Compound, System, Functional, Remark, "Surface reaction energy ΔE, each adsorbate in its own cell [eV]"
the reaction Si(CH3)2(OC(CH3)(CHC(CH3)(O)))* → acac* + Si(CH3)2* on Ru(0001), acac: acetylacetonate, rev-vdW-DF2, not checked against measurements, 0.05